HfTi4N5 (hafnium titanium nitride) (No. 87), (001) surface plane, slab thickness = 6.5 Å by DFT (r2SCAN) -> WF 2.7 eV
orthorhombic B2Ru(100) slab, slab thickness = 7.1 Å by DFT (r2SCAN) -> WF 4.9 eV
Ge4H, sheet by DFT (PBE) -> WF 4.3 eV
HfS2Se2Sn (No. 6), 2D sheet, 1 monolayer by r²SCAN+rVV10 (remark: doubtful) -> WF 6.1 eV
Ti2O3 (titanium oxide) (No. 167), (0001) surface plane, slab thickness = 9.2 Å by DFT (r2SCAN) -> WF 3.4 eV [lab value: Ti2O3 (R-3c): work function 3.9 eV (single crystal, (10-12) face, UHV cleaved)]
Ta-Ga-Al compound TaGa2Al, (100)-oriented slab, around 8 Å in thickness by MS2 -> WF 4.5 eV
Zn(001) slab (No. 225), slab thickness = 3.8 Å by DFT (PBEsol) -> WF 4.2 eV [lab value: Zn (P63/mmc): work function 4.33 eV (relatively uncertain value, photoemission)]
NbAs (niobium arsenide) (No. 109), (100) surface plane, slab thickness = 6.9 Å by hybrid DFT (HSE06) -> WF 4.7 eV